DFT results

* CeMo3(BO3)4 [R32]: r2SCAN+U field gradient Vzz (Mo) -2.10 ×10²¹ V/m², field gradient's asymmetry (Mo) 0.26, quadrupole coupling size (Mo) 1.12 MHz, highest NQR line (Mo) 0.331 MHz
* TiZr2ScN4 [P2/m, monoclinic]: r²SCAN electrons per atom (filled shells, Sc 3d) 1.5, band centre from the Fermi level (filled shells, Sc 3d) -4.23 eV, electrons per atom (filled shells, Zr 4d) 2.4, band centre from the Fermi level (filled shells, Zr 4d) -4.45 eV, electrons per atom (filled shells, Ti 3d) 2.4, band centre from the Fermi level (filled shells, Ti 3d) -3.56 eV
* PdNF [P-1]: r2SCAN+rVV10 mean Bader charge (Pd) 0.73 e, mean Bader charge (N) -0.08 e, mean Bader charge (F) -0.65 e
* ZnPd6Y [P4/mmm, tetragonal]: r²SCAN interband ε2 (3 eV) 16, interband ε2 (5 eV) 7.0
* Ti2KH2F11 [P-1, triclinic]: r²SCAN energy above hull 0.0 meV/atom, cohesive energy 4.67 eV/atom, density 2.62 g/cm³
* Al3Sc7 [Immm, orthorhombic]: r²SCAN electrons outside the atoms per formula unit 0.45
* OsSmBa2O6 [Fm-3m, cubic]: r²SCAN Curie Weiss temperature without 4f moments -385 K
* CsNbO8P2 [P21/c, monoclinic]: HSE calculated band gap 5.2 eV
* Cu3BiK2F12 [R-3m, rhombohedral]: r²SCAN site moments (Cu) 0.95 μB
* GaPtNiSc [P-3m1, trigonal]: r²SCAN unscreened plasma energy of free electrons 4.44 eV, least unscreened plasma energy over polarisations 3.36 eV, lowest plasmon 13.84 eV, plasmonic quality −ε1/ε2 at 633 nm 0.25, sunlight absorbed by an opaque piece 42 %, daylight through a 10 nm film 32 %
* MoW3Te2Se2S4 [P3m1, trigonal]: r2SCAN+rVV10 field gradient Vzz (Mo) -9.14 ×10²¹ V/m², field gradient's asymmetry (Mo) 0.00, quadrupole coupling size (Mo) 4.86 MHz, highest NQR line (Mo) 1.46 MHz
* Ga5Zn12Y2 [R-3m, rhombohedral]: r²SCAN volume 16 Å³/atom